With RPBE, we obtain for an individual Au atom on the (0001) surface of Co (remark: the same calculation in r2SCAN+rVV10 missed its lab check on metal adatoms) an E$_{ads}$ (vs. isolated atom, negative = bound) of -2.589 eV. Calculations on an isolated Co adatom on Cl-passivated Si(111) with one Cl per top-layer Si atom with HSE06+D3(BJ)//r2SCAN+rVV10 (remark: the same calculation in r2SCAN+rVV10 missed its lab check on metal adatoms; the adatom is metastable, as it's lower once it enters or rearranges the surface; it lies within the top layers, so is no ordinary adatom) yield an E$_{ads}$ (vs. isolated atom, negative = bound) of -1.937 eV. Calculations on a single Ru adatom on one layer of pseudomorphic Ag on Mo(110) with r2SCAN+rVV10 (remark: this method missed its lab check on metal adatoms; the clean slab's structure differs between functionals; the added element's arrangement is assumed) yield an E$_{ads}$ (vs. isolated atom, negative = bound) of -3.057 eV. Calculations on Mo on Cu(111)-supported pseudomorphic bilayer Ru (one adatom) with PBEsol (remark: the same calculation in r2SCAN+rVV10 missed its lab check on metal adatoms; the adatom is partly embedded, or the surface buckles under it; probably depends on the cell's size; the added element's arrangement is assumed) yield an E$_{ads}$ (vs. isolated atom, negative = bound) of -7.723 eV. With r2SCAN+rVV10, we obtain for a single Cu adatom on one layer of pseudomorphic Nb on W(110) (remark: this method missed its lab check on metal adatoms; the added element's arrangement is assumed) an E$_{ads}$ (vs. isolated atom, negative = bound) of -3.785 eV. With PBEsol, we obtain for a Ru self-adatom on Ru(0001) with 25 at.% Mg in the outermost layer (remark: the same calculation in r2SCAN+rVV10 missed its lab check on metal adatoms; the added element's arrangement is assumed) an E$_{ads}$ (vs. isolated atom, negative = bound) of -6.816 eV. Calculations on a lone Ni adatom on Ni(111) strained biaxially by +1.5% with r2SCAN+rVV10 (remark: this method missed its lab check on metal adatoms) yield an E$_{ads}$ (vs. isolated atom, negative = bound) of -3.602 eV. Calculations on a single Ag adatom on monolayer WSe$_{2}$ with r2SCAN+rVV10 (remark: this method missed its lab check on metal adatoms) yield an E$_{ads}$ (vs. isolated atom, negative = bound) of -0.708 eV. With rev-vdW-DF2, we obtain for a single F adatom on uncoated AlN(10-10) (remark: not checked against measurements) an E$_{ads}$ (vs. isolated atom, negative = bound) of -4.760 eV. With r2SCAN+rVV10, we obtain for a single Co atom adsorbed on monolayer 1T-SnS$_{2}$ (remark: this method missed its lab check on metal adatoms) an E$_{ads}$ (vs. isolated atom, negative = bound) of -3.979 eV. Calculations on an isolated Ru adatom on strained Ta(110) (in-plane ε$_{xx}$ = ε$_{yy}$ = −1.5%) with PBEsol (remark: the same calculation in r2SCAN+rVV10 missed its lab check on metal adatoms) yield an E$_{ads}$ (vs. isolated atom, negative = bound) of -7.717 eV. Calculations on one Ru adatom on 0.25 ML C/Rh(111) with r2SCAN+rVV10 (remark: this method missed its lab check on metal adatoms; the adatom is metastable, as it's lower once it enters or rearranges the surface; the slab's magnetism may be an artefact; the added element's arrangement is assumed) yield an E$_{ads}$ (vs. isolated atom, negative = bound) of -7.117 eV. Calculations on a single Ru adatom on monolayer MoS2 under 3% of biaxial tension with rev-vdW-DF2 (remark: the same calculation in r2SCAN+rVV10 missed its lab check on metal adatoms) yield an E$_{ads}$ (vs. isolated atom, negative = bound) of -3.339 eV. With r2SCAN+rVV10, we obtain for Ir adatom on Ir(111), 1.5% biaxial compression (remark: this method missed its lab check on metal adatoms) an E$_{ads}$ (vs. isolated atom, negative = bound) of -5.277 eV. With r2SCAN+rVV10, we obtain for a single Au adatom on bare TiN(111), ending in Ti (remark: this method missed its lab check on metal adatoms; the slab's magnetism may be an artefact) an E$_{ads}$ (vs. isolated atom, negative = bound) of -4.537 eV. With RPBE, we obtain for an individual Ti atom on the (111) surface of Ag (remark: the same calculation in r2SCAN+rVV10 missed its lab check on metal adatoms) an E$_{ads}$ (vs. isolated atom, negative = bound) of -2.150 eV.